DFT results

Q: What does DFT-PBEsol give for Ag3Ga2BiSe6 (C2/m) (cell parameters taken from Ag3InGa2Se6)?
A: The near-Fermi-level density of states (DOS, window half-width ≈ 0.4 eV) is 0.214 states/eV per atom.

Q: What does DFT-PBEsol give for BaPd2O3 (Cmmm)?
A: The V/N is 15.8 Å³/atom.

Q: What does CAM-B3LYP give for CaAl2Te4 (I422) ((110) plane strained biaxially by +2%)?
A: The calculated band gap E_g is 4.65 eV.

Task: estimate the TM result for Nb6CuP2 (P-62m).
Answer: E_form -0.49 eV atom⁻¹

Task: estimate the DFT-PBEsol result for Co3Cu3Al2 (Amm2).
Answer: V/N 11.3 Å³/atom

Task: estimate the PET-OMat-S (machine-learned potential) result for ZrMoSiC3 (P3m1).
Answer: bulk modulus B 169 GPa

Q: What does DFT-r2SCAN give for URhSi5 (P4/mmm)?
A: The E_form is -0.23 eV atom⁻¹.

Q: What does optB88-vdW give for CsRbAgBi (Amm2)?
A: The E_form is -0.46 eV atom⁻¹.

Q: What does DFT-PBEsol give for KZnCoH6 (P312)?
A: The orientationally averaged effective hole mass (harmonic average) is 2.440 m0.

Q: What does LDA+U give for RbCrSe2O8 (P-3) (cell parameters taken from RbCrS2O8)?
A: The largest single-site spin moment (m_max) is 2.801 μB.

Task: estimate the DFT-PBEsol result for YCrFeCoC (Pmmm) ((001) plane strained biaxially by -3%).
Answer: maximum distance from C to its first-shell neighbors 2.017 Å and relative change in the (001) interplanar spacing 1.625 %

Task: estimate the DFT-PBEsol result for Pb7STe6 (C2/m).
Answer: E_form -0.39 eV atom⁻¹

Q: What does MACE-MPA-0 (machine-learned potential) give for SrZnC2O6 (R-3)?
A: The bulk modulus B is 83 GPa.

Task: estimate the DFT-r2SCAN result for SrIrIn (Pnma).
Answer: E_form -0.45 eV atom⁻¹

Task: estimate the DFT-PBEsol result for Co3Ni (P63/mmc) (at p = 8 GPa).
Answer: calculated band gap E_g 0.00 eV

Q: What does DFT (LDA) give for Cd2HgSe3 (I4/mmm)?
A: The V/N is 21.9 Å³/atom.

Task: estimate the HSE12s result for MgAgInSe2S (P1) (P1 ordering, 56% unlike pairs).
Answer: calculated band gap E_g 1.57 eV

Q: What does vdW-DF2 give for ordered Cd0.2Hg0.4Zn0.4Se (R3m)?
A: The E_form is -0.40 eV atom⁻¹.

Q: What does CHGNet 0.3.0 (machine-learned potential) give for Ti2VTe4 (P-1) ((001) plane strained biaxially by +2.4%)?
A: The V/N is 24.7 Å³/atom.

Q: What does MACE-MPA-0 (machine-learned potential) give for ordered In0.6Al0.4Sb0.6As0.4 (Cm) ((001) plane strained biaxially by +2%)?
A: The energy relative to the unstrained structure is 5.259 meV/atom and the average in-plane stress (σ_xx + σ_yy)/2 (tensile > 0) is 1.364 GPa.

Q: What does r²SCAN+rVV10 give for W3S2Se2Te2 (P3m1)?
A: The orientationally averaged effective hole mass (harmonic average) is 1.161 m0.

Q: What does DFT-HSE06 give for WNb3S7Te (Pm)?
A: The near-Fermi-level density of states (DOS, window half-width ≈ 0.4 eV) is 0.374 states/eV per atom.

Task: estimate the GFN1-xTB (tight binding) result for B3P2As (Pmm2).
Answer: longitudinal wave velocity of the polycrystalline aggregate 9.407 km/s, polycrystalline transverse sound velocity 5.911 km/s and Debye temperature derived from elastic moduli 838.5 K

Task: estimate the DFT-r2SCAN result for Au2CuAgIn4Te8 (Amm2) ((001) plane strained biaxially by +3%).
Answer: a 9.295 Å, length of lattice vector b 9.312 Å, length of lattice vector c 12.30 Å, mass per unit volume 6.380 g/cm^3, average nearest-neighbour interatomic distance 2.736 Å and shortest Ag–neighbor distance in the first coordination shell 2.771 Å